* ZrNbB2 (Amm2): r²SCAN B–B nearest-neighbor distance 1.86 angstrom, NN Nb–B separation 2.41 angstrom, NN Zr–B separation 2.51 angstrom
* Ba2Pd4BiAs3 (P-4m2): r²SCAN NN Pd–As separation 2.56 angstrom, NN Pd–Bi separation 2.73 angstrom, NN Ba–Pd separation 3.41 angstrom
* Rb2SiOSe2 (C2/m): r2SCAN+rVV10 NN Si–O separation 1.71 angstrom, NN Si–Se separation 2.21 angstrom, NN Rb–Se separation 3.38 angstrom
* MgPtAgZn (F-43m): r²SCAN NN Ag–Zn separation 2.72 angstrom, NN Mg–Pt separation 2.72 angstrom